Formula, Symmetry, Functional, Bulk modulus K [GPa]
TaMn2AlC2, P63/mmc, r²SCAN, 184